Hf3CN2 in Immm, (001) surface, 9.6 Å film
functional: PBEsol
specific surface energy: 2.83 J m⁻²

monoclinic MnFe$_6$(001) surface in #12, 5.6 Å thick film
functional: PBE
mean nearest-neighbour distance: 2.470 Å
slab thickness between the outermost nuclei: 4.912 Å
minimum atomic pair distance r$_{min}$: 2.470 Å